Calculated properties

| Formula | System | Theory | Remark | EB(C 1s) (EF = 0, calibrated to one experimental line) [eV] |
|---|---|---|---|---|
| bare Mo(110) | C atom (bonded to 3 H and C) of intact adsorbed Si(nPr)(OMe)3, coverage 0.65 per nm² | PBEsol ΔSCF on r2SCAN+rVV10 geometries | its lab check passed, but had no case like this; at best metastable, as a reacted form is lower; a charge-transfer final state, so the main line may lie higher | 286.44 |